Simulation summary

tetragonal Ba₂RuN₂ in I4/mmm, neutral N monovacancy, 25-atom cell, chemical potentials of the pure elements; PET-OMat-S (machine-learned potential); formation enthalpy: 2.94 eV
hexagonal Sc₃Pt₂Ga₃ in P6̄2m, (101̄0)-oriented surface, 18.3 Å thick film; r²SCAN; γ_surf: 1.65 J m⁻²
rhombohedral CoCl₃ in R3̄, two-dimensional crystal, 3 monolayers; rev-vdW-DF2 (remark: doubtful); conduction-band effective mass: 7.41 mₑ
monoclinic GeBiSbTe₄ in C2/m, two-dimensional crystal, 1L nanosheet; rev-vdW-DF2; EA: 4.34 eV
BaZn, (110) film, about 11 Å thick; HSE06; calculated bandgap energy: 0.00 eV
YMnC2 in P63/mmc, (11-20) surface, 5.0 Å film; PET-OMat-S (machine-learned potential) (remark: doubtful: the cells may differ in a second way, such as a distortion that only some of them made, so their differences needn't come from the stated change); γ_surf: 1.49 J m⁻²
trigonal ZnTe in P3̄m1, neutral Te-on-Zn antisite defect, 36-atom host supercell; r²SCAN+D3(BJ) (remark: doubtful: the result may have an error that comes from the set-up or the analysis); average outward relaxation of the first-neighbor shell around the defect: 0.140 Å
L12 Pt₃Ag, Ag-site Ni, sublattice concentration 1/8; GGA-PBEsol; substitutional energy: -0.23 eV
rhombohedral PtPdSi₄ in R3̄m, (112̄0)-oriented surface, 8.2 Å thick film; MS-B86bl; DOS near EF (about ±0.2 eV): 0.215 states/eV per atom
orthorhombic LaPtAl in Pnma, (001)-oriented surface, 3.9 Å thick film; HSE06; calculated bandgap energy: 0.00 eV
SrPb2O2Cl2 in C2/m, neutral Sr vacancy, 28-atom cell, from the pure elements; HSE06 (remark: doubtful: it includes the strain energy of another functional's geometry); formation enthalpy: 8.19 eV
FeSi in Pm-3m, In substituting for Si, 1 in 16; r²SCAN+SOC (remark: doubtful: the average over energy may be far from the value at the Fermi level itself, and can even change the other way); DOS near EF (about ±0.4 eV): 0.194 states/eV per atom
cubic CuH₃NCl in I2₁3, neutral N-on-Cl antisite defect, 48-atom cell, chemical potentials of the pure elements; r²SCAN; formation enthalpy: 5.38 eV
monoclinic AsS₂ in P2₁, S-site Co (site 3 of 8), sublattice concentration 1/16; r²SCAN (remark: doubtful: it includes the strain energy of another functional's geometry); substitutional energy: 1.29 eV
orthorhombic Sr₂Au₄AgGa₃ in C222, Ga-site Sn (4-fold site), sublattice concentration 1/9; PET-OMat-S (machine-learned potential); substitutional energy: -0.23 eV
tetragonal TiTaIr₂ in P4/mmm, Ta-site Nb, sublattice concentration 1/8; HSE06; substitutional energy: 0.04 eV
tetragonal Pd₆AgBi in P4/mmm; MVS; DOS near EF (about ±0.4 eV): 0.713 states/eV per atom
rhombohedral SrZrPI in R3m, Sr-site Na, sublattice concentration 1/7; optB88-vdW (remark: doubtful: the average over energy may be far from the value at the Fermi level itself, and can even change the other way); DOS near EF (about ±0.4 eV): 0.550 states/eV per atom
hexagonal Ag₃Te in P6₃/mmc, (0001)-oriented surface, 9.5 Å thick film; HSE06; DOS near EF (about ±0.2 eV): 0.215 states/eV per atom
cubic MnFe₂Ga in Fm3̄m, (110)-oriented surface, 4.0 Å thick film; MACE-MPA-0 (machine-learned potential) (remark: not the ground state); γ_surf: 1.69 J m⁻²
Mo2VO6 in P42/mnm, (001) surface, 4.2 Å film; HSE06; magnetization M: 0.33 Bohr magnetons per atom
triclinic NbSe₂IBr in P1̄, two-dimensional crystal, 4 monolayers; HSE06+D3(BJ); conduction-band effective mass: 1.52 mₑ
CuBiSeTe, neutral Se-on-Te antisite defect in a sheet, 32-atom cell, chemical potentials of the pure elements; MACE-MPA-0 (machine-learned potential); formation enthalpy: -0.23 eV
hexagonal ScZrSi in P6̄2m, neutral Zr-on-Si antisite defect (next to 6 Sc and 3 Zr), 27-atom cell, chemical potentials of the pure elements; GGA-PBEsol; formation enthalpy: 3.32 eV
A15 V₃Ir, Ir-site Co, sublattice concentration 1/8; HSE06; DOS near EF (about ±0.4 eV): 0.434 states/eV per atom
orthorhombic BaCoO₃ in Cmcm, (010)-oriented surface, 9.6 Å thick film; GGA-PBEsol; DOS near EF (about ±0.2 eV): 0.463 states/eV per atom; DOS spin polarization near EF: 47.27 %
tetragonal BaCaAu₂ in P4/mmm, Ca-site Sr, sublattice concentration 1/8; MS-PBEl; DOS near EF (about ±0.4 eV): 0.647 states/eV per atom
Mg₂SeI₂, two-dimensional crystal; TASK; valence band maximum below the vacuum level: 6.61 eV
Ni₂Ga₂Al, (112̄0) thin film, ~8 Å thick, indexed on the ordered crystal's axes, outermost Al replaced by In; HSE06; DOS near EF (about ±0.2 eV): 0.323 states/eV per atom
hexagonal Nb₃S₄ in P6₃/m, Nb-site Co, sublattice concentration 1/12; GGA-PBEsol; substitutional energy: 2.32 eV
monoclinic CsCr₅Se₈ in C2/m, neutral Cr interstitial, 28-atom host supercell; M06-2X (remark: doubtful); calculated width of the largest electronic gap close to EF: 2.475 eV; calculated gap between the highest occupied and lowest unoccupied levels: 2.475 eV
hexagonal Ba₄Ta₂O₉ in P6₃/m, Ta-site Hf, sublattice concentration 1/4; r²SCAN; unit cell dimension a: 6.128 Å; lattice parameter c: 16.54 Å; average distance from the impurity site to the 3 nearest atoms: 1.983 Å; per-atom volume change ΔV/V0: 1.158 %